First-principles data

orthorhombic NaMgAl(CN2)F4 (Pnma) by r2SCAN => ΔE vs. competing phases 68 meV/atom
Li2PoF6 (P-31m) by r2SCAN => ΔE vs. competing phases 9 meV/atom
monoclinic CsLi(N3)2 (P21/m) by r2SCAN+rVV10 => ΔE vs. competing phases 37 meV/atom
SrMg5SbAs3 (P3m1) by r2SCAN+rVV10 => ΔE vs. competing phases 43 meV/atom, energy of cohesion 3.17 eV atom⁻¹
rhombohedral LiSi8 (R3m) by r2SCAN => ΔE vs. competing phases 101 meV/atom, energy of cohesion 4.27 eV atom⁻¹, total DOS at the Fermi energy 0.24 per eV per atom
orthorhombic LiLuCo2B8 (Amm2) by r2SCAN => ΔE vs. competing phases 57 meV/atom, total DOS at the Fermi energy 0.16 per eV per atom
monoclinic K2Sn3S6 (C2/m) by r2SCAN+rVV10 => ΔE vs. competing phases 45 meV/atom
rhombohedral BaPoO3 (R3c) by HSE06 => ΔE vs. competing phases -41 meV/atom
orthorhombic scandium oxybromide (ScOBr) (Pmmn) by rev-vdW-DF2 => ΔE vs. competing phases -34 meV/atom
cubic Rh2BeGe (Fm-3m) by r2SCAN => ΔE vs. competing phases 52 meV/atom, total DOS at the Fermi energy 0.28 per eV per atom
BaRhH3 (Pm-3m) by r2SCAN => ΔE vs. competing phases 67 meV/atom
orthorhombic lithium metaborate (LiBO2) (Cmc21) by r2SCAN => ΔE vs. competing phases 22 meV/atom
anti-K2NiF4-type K4OBr2 by r2SCAN+rVV10 => ΔE vs. competing phases 2 meV/atom
Sn3Se2S4 (C2/m) by r2SCAN+rVV10 => ΔE vs. competing phases 6 meV/atom
cubic CaHgPb6 (Fm-3m) by r2SCAN => ΔE vs. competing phases 38 meV/atom, total DOS at the Fermi energy 0.32 per eV per atom
KSnSeCl (Pmn21) by r2SCAN+rVV10 => ΔE vs. competing phases 47 meV/atom